crystal  symmetry  functional  bulk modulus B [GPa]
CsIBr6  R-3  PET-MAD-S 1.6 (machine-learned potential)  10
RbCuMgS2  Cmme  PET-OMAD-S (machine-learned potential)  24
Ta2VRu3  P63/mmc  MACE-MPA-0 (machine-learned potential)  272
CdFeIr2  Fm-3m  PET-OMat-S (machine-learned potential)  198
BaPdO3  P6_3mc  MACE-MPA-0 (machine-learned potential)  62
Zr3N  P6322  DFT (PBEsol)  143
ScHf3C2Te2  P3m1  MACE-MPA-0 (machine-learned potential)  145
Zr3CuP  Cmcm  DFT (PBEsol)  115